{"compound": "polar Pca2_1 Hf0.5Zr0.5O2(001) slab between the (110) faces of two tungsten electrodes shorted together", "system": "8 cation planes, ordered alloy, bcc W strained to the film, abrupt single-domain model, polarization relative to cubic fluorite, pointing from bottom to top, one extra H atom between cation planes 4 and 5 from the bottom, one per 79 Å², neutral cell", "method": "PBEsol on r2SCAN+rVV10 geometries", "remark": "not checked against measurements", "formation energy of the inserted hydrogen atom relative to H2 at 0 K, uncorrected [eV]": 0.85}